Computed values

r²SCAN+rVV10 run on H adatom on Rh(100) (remark: the program warned about an electronic state) finished: distance to the nearest Rh atom (at its lowest site) = 1.75 Å, height above the clean surface's outermost atom (at its lowest site) = 1.16 Å, Bader charge (at its lowest site) = -0.18 e, magnitude of its Hirshfeld spin moment (at its lowest site) = 0.00 μB